Within r²SCAN+rVV10//rev-vdW-DF2, the reaction cyclo[C(CHCH2)CHCH(O)CHCHCH]* + O* → cyclo[C(CCH2)CHCH(O)CHCHCH]* + OH* on Mo(111) (remark: the same calculation in rev-vdW-DF2 missed its lab check) is found to have an ETS − EIS, with the reactants adsorbed separately as the initial state of 1.11 eV.
Rh(CH2CHCH2)3* + O* → Rh(CH2CHCH2)2(CH2CHCH)* + OH* on Rh(111) (10.2 O/nm² precoverage) (1.57 nm² cell) was studied in r²SCAN+rVV10//rev-vdW-DF2 (remark: the same calculation in rev-vdW-DF2 missed its lab check on clean surfaces' barriers; the slab's lower magnetic state isn't used), where its ETS − EIS, with the reactants adsorbed separately as the initial state equals 1.73 eV.
the C2H4 + O → CH2CH + OH reaction with all species adsorbed on Ru(10-11) was studied in rev-vdW-DF2 (remark: this method missed its lab check), where its ETS − EIS, with the reactants adsorbed separately as the initial state equals 1.13 eV.
Within rev-vdW-DF2, the CH3C(O)NCH2 + O → CH3C(O)NCH + OH reaction with all species adsorbed on Ir(111) (remark: this method missed its lab check) is found to have an ETS − EIS, with the reactants adsorbed separately as the initial state of 1.41 eV.